| Formula | System | Method | Remark | Binding energy against the free atom (positive if bound) [eV] |
|---|---|---|---|---|
| single Mo adatom on β-Si3N4(10-10) with 4.5 NH2 and 4.5 NH per nm² | unreacted with the surface | r2SCAN+rVV10 | this method missed its lab check; may include a change of the surface itself; rests on an intact structure that is metastable against reacting with the surface | 0.73 |